Computed values

InGa2AlO6 [Pna21], (112) surface | band alignment in G0W0 (on r2SCAN's bands) | E_vac − E_VBM at the G0W0 level 9.02 eV | one-shot GW electron affinity at the most stable facet 4.03 eV
sodalite-type Al6Ca4O13(110) surface | band alignment in G0W0 (on r2SCAN's bands) (remark: a learned potential puts a cut that couldn't be used 1.15 J/m² lower) | E_vac − E_VBM at the G0W0 level 8.67 eV
ZnCs6As2Te(0001) surface [R-3m] | band alignment in G0W0 (on r2SCAN's bands) | E_vac − E_VBM at the G0W0 level 3.05 eV | one-shot GW electron affinity at the most stable facet 0.99 eV
GaAc2N3(010) surface [C2/c] | band alignment in G0W0 (on r2SCAN's bands) (remark: about 1.3 eV more on a face of like energy) | E_vac − E_VBM at the G0W0 level 3.02 eV | G0W0 electron affinity 0.33 eV